Compound; Space group; System; Functional; Remark; Result
gaseous GaCl(NEtMe); -; name: chloro(ethylmethylamido)gallium; binary-encounter-Bethe (BEB) theory on Hartree-Fock orbitals with an ωB97M-V threshold; not checked against measurements; "total electron-impact ionization cross section Q_ion(10 eV) 0.251 Å²; total electron-impact ionization cross section Q_ion(12 eV) 0.731 Å²; total electron-impact ionization cross section Q_ion(15 eV) 2.27 Å²; total electron-impact ionization cross section Q_ion(20 eV) 5.80 Å²; total electron-impact ionization cross section Q_ion(30 eV) 10.9 Å²; total electron-impact ionization cross section Q_ion(50 eV) 15.1 Å²"
Al3Sc; Pm-3m; Mg on Al's site at the coherent twin boundary on (111), a mirror twin; r2SCAN (VASP); "not checked against measurements; the reference site may not be converged; no larger than its uncertainty"; change in the fault energy per 1% of sites (of the Al sites, estimated for a dilute random solution) -0.6 mJ/m²
an isolated pair of neutral Y and Os atoms; -; lowest electronic state found, head-on collision, by centre-of-mass energy; scalar-relativistic MP2; "not checked against measurements; lacks spin-orbit coupling, which matters here"; "classical turning point at 30 eV 1.378 Å; classical turning point at 100 eV 1.160 Å"
the gas-phase dissociation AuCl(PF3)⁻ → Au(PF3) + Cl⁻; -; -; ωB97M-V//ωB97X-D3(BJ); not checked against measurements; dissociation energy at 0 K 1.92 eV
zinc monoxide; -; silicon–copper complex (Si_{Zn}–Cu_{Zn}), charge +1, atom: Si with 4 O at 1.63 to 1.67 Å, part of the defect; r²SCAN; -; net Bader charge on Si in the ground state 3.19 e
amorphous SiO2 with 4.1 OH per nm²; -; "C atom (in a molecule with no bond to the surface; bonded to 2 H, C and Ru) of intact adsorbed RuCpEt(CO)2, coverage 0.69 per nm²"; HSE06 ΔSCF on r2SCAN+rVV10 geometries; "not checked against measurements; one small patch, and a learned potential made the glass; the surface is metastable, as it has a lower form"; core-level C 1s binding-energy shift (relative to C bonded to 2 H, C and Ru in gaseous RuCpEt(CO)2) -0.60 eV
amorphous 4:2:3 indium-gallium-zinc oxide; -; "In atom (neighbours O at 2.14, 2.15, 2.16, 2.17, 2.21 and 2.27 Å; nearest metal Zn at 3.20 Å; 4.55 Å from the defect) at an O vacancy (charge +1; the missing O was bonded to 2 In and 2 Zn; nearest metals In at 1.9 Å, Zn at 2.2 Å, In at 2.3 Å, Zn at 2.6 Å and In at 3.4 Å)"; HSE06 on r2SCAN geometries; "a learned potential made the glass; this form is never the stable one in HSE06"; "s contribution to the local spin moment in the PAW sphere 0.001 electrons; p-projected spin density integrated over the atomic PAW sphere 0.001 electrons; d-orbital spin population in the atom's PAW sphere 0.001 electrons"
zinc-blende aluminum monophosphide; F-43m; germanium-on-phosphorus substitution (Ge_{P}), charge -1, defect conc. 1E20 cm-3, w/o free-carrier scattering; PBEsol (partly with r2SCAN force constants) + T-matrix and Boltzmann transport; "the same calculation in r2SCAN missed its lab check on dopants that give free carriers; the defect's scattering is probably a little low"; "phonon thermal conductivity kph at 300 K for a Casimir length of 20 nm 9.66 W/m-K; phonon thermal conductivity kph at 300 K for a Casimir length of 100 nm 19.0 W/m-K; phonon thermal conductivity kph at 300 K for a Casimir length of 1000 nm 32.3 W/m-K"
reaction Mo((CH3)3CN)2(N(CH3)2)* → Mo((CH3)3CN)2* + N(CH3)2* on Si-terminated tetragonal MoSi2(112); -; -; rev-vdW-DF2; this method puts whole depositions too far uphill; reaction energy at infinite separation of the adsorbed species -0.67 eV
gas-phase reaction [La(iPr)3]2 → 2 La(iPr)3; -; -; a collision-limit estimate on ωB97M-V//PBE0-D3(BJ); not checked against measurements; "upper-bound log10 k(p→∞) at 200 °C, with k in s⁻¹ 1.8; upper-bound log10 k(p→∞) at 300 °C, with k in s⁻¹ 5.0; upper-bound log10 k(p→∞) at 400 °C, with k in s⁻¹ 7.2"
an isolated pair of neutral C and I atoms; -; lowest electronic state found, relative to the separate atoms; scalar-relativistic ωB97M-V; "not checked against measurements; the basis may hold a barely bound electron too tightly"; interatomic potential energy U(r) at r = 0.15 Å 10404.7 eV
H/Si(111) (H-capped everywhere but the reacting site); -; band of the antisymmetric Si-Cl stretch of Cl bonded to Si (one mode per cell) at the reacting site after the step SiH2Cl2(g) → SiHCl2* + H* (at two neighbouring top atoms (bare Si and bare Si)), in-plane cell area of 1.2 nm²; PBEsol; the product may have lower forms; harmonic normal-mode frequency 546 1/cm
an extra Zn atom in amorphous Ta50Si20N30; -; relaxed from the largest voids, mean over sites; r²SCAN; "not checked against measurements; a learned potential made the glass"; insertion energy relative to bulk Zn 0.84 eV
O-site N dopant in low-density a-InGaZnO4 (5.24 g/cc); -; O site originally coordinated by two Zn at 1.86 and 1.89 Å and one In at 2.05 Å; HISS; "a learned potential made the glass; not checked against measurements, and a related check on crystals missed; one site in one model"; "reaction energy for filling the oxygen vacancy with ½N2 (charge state 0 → -1, Fermi level at the CBM, negative if favorable) 0.14 eV; reaction energy for filling the oxygen vacancy with ½N2 (charge state +2 → -1, Fermi level at the CBM, negative if favorable) -1.23 eV"
the reaction Ti(N(CH3)2)3(Cp)* → Ti(CH3NCH2)(N(CH3)2)2(Cp)* + H* on Si-terminated C54-TiSi2(111); -; -; rev-vdW-DF2; the barrier may be too low, as DFT didn't follow the whole path; "stretched C-H bond length in the TS geometry (bond breaking) 1.96 Å; TS imaginary mode frequency with a frozen slab (absolute value) 237 1/cm; Q_ads^TS (Bader, net) -0.52 e; ΔE_ZPE‡ for the forward reaction -0.18 eV"
an O vacancy near the interface of amorphous SiO2 on amorphous InGaZnO4; -; 3.3 Å into the amorphous InGaZnO4 from interface 1, at a site bonded to 1 Ga + 1 In + 2 Zn, Fermi level at the VBM of amorphous InGaZnO4, against O2 molecules; r²SCAN; "one site in one model; includes a wider rearrangement of the stack; not converged with the cell's size; a lower structure may be missing; not checked against measurements"; formation energy for a defect charge of +2 -0.31 eV
gas-phase dissociative ionization e⁻ + InMe3(C2H4) → InMe3 + C2H4⁺ + 2 e⁻; -; -; PBE0-D3(BJ)//ωB97X-D3(BJ); not checked against measurements; thermodynamic energy threshold E_thr at 0 K 10.48 eV
beta-trisilicon tetranitride; P63/m; hydrogen–germanium complex (H_{i}–Ge_{Si}), charge +1, C1 symmetry, local vibrational mode: the 2nd highest of 4, a bend or wag of H across its bond to N; r²SCAN; -; "mode frequency (harmonic) 1403 1/cm; harmonic frequency ω with nitrogen-15 substituted for one nitrogen-14 atom at a distance of 1.07 Å from the defect's hydrogen 1401 1/cm"
Mo2N(001) slab (β phase, Mo/N termination) with MoOBr3 adsorbed; -; -; rev-vdW-DF2; this method missed its lab check on binding energies; "G_ads (harmonic), 10 Pa, 200 °C -4.09 eV; G_ads (harmonic), 10 Pa, 300 °C -3.77 eV; G_ads (harmonic), 10 Pa, 400 °C -3.45 eV"
FeSi-type rhodium monosilicide; -; structure optimized with r2SCAN; HSE06; -; ⟨vF⟩ 3.71 ×10⁵ m/s
gas-phase dissociative ionization e⁻ + TiCl3(OSiMe3) → TiCl2(OSiMe3) + Cl⁺ + 2 e⁻; -; -; B2GP-PLYP-D3(BJ)//ωB97X-D3(BJ); not checked against measurements; thermodynamic energy threshold E_thr at 0 K 17.04 eV
molecular O2 trapped interstitially in an amorphous In/Ga/Zn oxide, In:Ga:Zn = 3:2:1; -; void-adjacent site where it sits as triplet O2 in charge state 0, one O not bonded to any metal, the other bonded to In at 2.58 Å; HSE06 (relaxed in HSE06); "a learned potential made the glass; not checked against measurements, and a related check on crystals missed; one site in one model"; "(0/−2) CTL below the CBM 0.51 eV; (0/−1) CTL below the CBM 0.71 eV; (−1/−2) CTL below the CBM 0.32 eV"
RbCu4S3; P4/mmm; structure optimized with r2SCAN; PBEsol; -; "areal ballistic conductance for transport normal to the (001) plane 0.0898 ×10¹⁵ S/m²; areal ballistic conductance for transport normal to the (100) plane 0.307 ×10¹⁵ S/m²; areal ballistic conductance for transport normal to the (110) plane 0.288 ×10¹⁵ S/m²; areal ballistic conductance for transport normal to the (101) plane 0.292 ×10¹⁵ S/m²; areal ballistic conductance for transport normal to the (111) plane 0.281 ×10¹⁵ S/m²"
α-Al2O3; R-3c; Ce on Al's site, charge +1, no free-carrier scattering, 1e20 defects/cm³, 300 K, relaxation-time approximation; PBEsol (partly with r2SCAN force constants) + T-matrix and Boltzmann transport; "the same calculation in r2SCAN missed its lab check on dopants that give free carriers; the defect's scattering is probably a little low; may not be converged in the phonon mesh"; "cut-off frequency below which phonon modes account for 50% of the lattice heat conduction 5.1 THz; phonon mean free path at 50% cumulative thermal conductivity 28 nm"
tungsten silicide; I4/mmm; mode I cleavage on (101), C11b type; r²SCAN; "this method missed its lab check; leaves out plastic flow and lattice trapping"; "minimum Griffith mode-I fracture toughness over crack-front directions 1.47 MPa m^0.5; Griffith K_Ic for the toughest crack-front direction 1.48 MPa m^0.5"
gas-phase reaction AlH2(acac) → AlH(CH3C(O)CHC(CH2)O) + H2; -; acac: acetylacetonate; transition-state theory on ωB97M-V//PBE0-D3(BJ) with Lindemann falloff; this method missed its lab check on main-group rates; log10(k/s⁻¹) at 300 °C and 100 Pa N2 -5.6
ferroelectric LiTaO3; R3c; La on Li's site, in the growth that favours it most, with chemical potentials relative to the elements of -3.24 eV for La and -1.27 eV for Li; r2SCAN with HSE06 band edges; not checked against measurements; "formation energy at the VBM for charge state +2 -6.88 eV; ΔHf (EF = E_VBM + Eg/2) -1.44 eV"
AlH(CH3)2I adsorbed on Al-terminated γ-TiAl(110); -; -; rev-vdW-DF2; "an adsorbate has partly split; some starts fell apart, so it may be short-lived"; "adsorbate net charge from Bader charge analysis -1.77 e; Δφ on adsorption at 1.37 nm² per adsorbate -0.26 eV; highest unscaled harmonic adsorbate frequency ω_max 3006 1/cm"
H3PO4-promoted Si–N hydrolysis of the silicon nitride model cluster SiH(OH)2-NHSiH3 in water; -; 3 added explicit waters, c(etchant) = 1 mol/L, along the associative path; PBE0-D3(BJ)/SMD//B3LYP-D4; this method missed its lab check; "G_rel of the reactant complex (RC) at 25 °C, with the infinitely separated reactants set to zero 6.5 kJ mol⁻¹; Gibbs free energy change at 25 °C from the separated reactants to transition state 1 (Si-O bond-forming step) 42.9 kJ mol⁻¹; free energy of intermediate 1 (adduct) at 25 °C with respect to the separated reactants 23.2 kJ mol⁻¹; Gibbs energy ΔG of the 2nd intermediate (addition complex) relative to the infinitely separated reactants at 25 °C 11.3 kJ mol⁻¹; Gibbs free energy of TS3 (Si-N bond cleavage) relative to the separated reactants at 25 °C 14.8 kJ mol⁻¹; G(product complex) − G(separated reactants) at 25 °C -34.9 kJ mol⁻¹"
isolated neutral Na–Al diatomic system; -; head-on approach along the lowest potential curve found, at the stated c.m. energy; scalar-relativistic ωB97M-V; not checked against measurements; "classical turning point at 1000 eV 0.3447 Å; classical turning point at 3000 eV 0.2108 Å"
L12 TiIr3; Pm-3m; -; r2SCAN + Boltzmann transport; this method missed its lab check; "electron mean free path λ at 295 K, from the ρλ product and the phonon-limited resistivity 6.36 nm; current-weighted electron MFP at 295 K 7.73 nm"
Si dangling bond with two Si and one O back bonds near the Si(001)/Al2O3 interface; -; 0.6 Å into the Si from interface 1, the upper (001) face of Si against Al2O3, total charge 0, reaction: Si• + H2O → Si-OH + H; r²SCAN; "one path at one site in one model; the released atom ends up bonded, not free; an end point may not be fully relaxed; the path dips below its start; not checked against measurements"; energy of the reaction-path starting point relative to the neutral dangling bond and H2O at infinite separation -0.18 eV